{"compound": "Pt2Cu2AsPS4", "space_group": "Cm", "system": "at 4 GPa", "method": "r²SCAN+SOC", "volume [Å³ per atom]": 16.5}